formula & case & theory & remark & areal density of contacts from the film's Sc to the electrode's Co [per nm²] & shortest length of contacts from the film's Sc to the electrode's Co [Å] & mean length of contacts from the film's Sc to the electrode's Co [Å] \\
\hline
wurtzite Al0.67Sc0.33N(0001) sandwiched between short-circuited Co(0001) electrodes & 8 cation planes thick, ordered alloy with zigzag chains of the rarer cation, hcp Co strained to fit the film, abrupt single-domain model, at the interface that the polarization points away from & r2SCAN+rVV10 & not checked against measurements; an electrode reconstructed & 15.7 & 2.61 & 3.01 \\